First-principles data

formula & method & result \\
\hline
Σ13(510) GB of Cu (V_Cu at the loosely packed site, S_Cu at the tightly packed site) & LDA (SIESTA, on a learned potential's structure, single-ζ) & specific grain boundary resistance 0.5333 fΩ m² \\
Σ3 twist (110) grain boundary in Mo with S for its roomy atom and S for its tight atom, in a 2-fold cell & LDA (SIESTA, unrelaxed, basis: double-ζ polarised) & specific grain boundary resistance 1.007 fΩ m² \\
O/Co(0001) (3 L O₂ at 350 K) & kinetic Monte Carlo on r2SCAN (our DFT code) & oxygen surface coverage 0.082 ML \\
P-doped a-Ti₀.₅₀(Si,Ge)0.50/Si₀.₅Ge₀.₅ interface (sample 17, dopant on Si site 3 of the film, next to 3 Ti, 1 Ge and 2 Si) & r2SCAN (VASP, unrelaxed) & segregation energy relative to the bulk -0.816 eV; electron barrier height shift -0.0671 eV \\
sulfur dopant replacing silicon at site 1 of atomic plane 2 (coordinated by 4 Si) at the interface between silicon and amorphous Ti₀.₅₀Si₀.₅₀, sample 17 & r2SCAN (VASP, relaxed) & segregation energy relative to the bulk -1.68 eV; electron barrier height shift -0.322 eV; excess volume introduced by the dopant 2.68 Å3 \\
O2 on Au(111), bare & BEEF-vdW (Quantum ESPRESSO, free layers: 2, k points: 12, layers: 4) & O₂ dissociation activation energy E_a 1.6 eV; O₂ dissociative chemisorption energy 0.232 eV; surface work function φ prior to O₂ adsorption 5.46 eV \\
O/Be/Cu/Be(0001) at +6.7% strain & PET-MAD (a learned potential) & O adatom adsorption energy (1/4 ML) -5.38 eV; ΔE_ads(O, 1/4 → 1/2 ML) -6.17 eV; differential O adsorption energy from 1/2 to 1 ML -5.72 eV; wavenumber of the perpendicular mode of adsorbed O at 1/4 ML 410 1/cm \\
O/Ir(111) adsorption system & RPA (VASP, free layers: 2, layers: 4) & differential O adsorption energy from 1/2 to 1 ML -0.375 eV \\
S-doped a-Ti₀.₅₀(Si,Ge)0.50 contact on Si₀.₅Ge₀.₅ (sample 7, dopant on Si site 2 in the film, next to 1 Ge + 3 Si) & PET-MAD (a learned potential, unrelaxed) & segregation energy relative to the bulk -1.46 eV \\
intergranular boundary parallel to (10-12) in Ru & LDA (Quantum ESPRESSO, on a learned potential's structure) & specific grain-boundary energy 1.10 J m-2 \\
wide sample 2 of the C-doped a-Ti₀.₅₀(Si,Ge)0.50/Si₀.₅Ge₀.₅ contact stack (dopant on Ge site 16 of the film, coordination shell of 8 Ti) & PET-MAD (a learned potential, unrelaxed) & segregation energy relative to the bulk -0.521 eV \\
a (10-11) grain boundary in Ru with O in hole 3 and its tight atom taken out & PET-MAD (a learned potential) & grain boundary segregation energy per defect -1.44 eV; specific grain-boundary energy -0.368 J m-2; excess volume 0.893 angstrom \\